w-aluminum nitride, substitutional silicon on the aluminum site neighboring substitutional scandium on the aluminum site (SiAl–ScAl), charge 0, spin 1/2, about C1 symmetry, nucleus: Si with 4 N at 1.71 to 1.79 Å, part of the defect, 3.18 Å from the atom with the most spin; PBEsol on HSE06 geometries; Voronoi spin population of the atom: 0.016 electrons